First-principles data

Calculations on AuCuDy2 (Fm-3m) with r2SCAN meta-GGA yield a D(E) averaged from about 0.2 eV below to about 0.2 eV above EF of 4.228 states/eV per atom, an average band velocity magnitude at EF of 0.868 10⁵ m/s, a DOS spin polarization near EF of -87.68 % and a max. atomic spin moment ms of 4.647 μB. With r²SCAN+D3(BJ)-ATM, we obtain for V5Zn (Cmmm) a D(E) averaged from about 0.2 eV below to about 0.2 eV above EF of 1.021 states/eV per atom.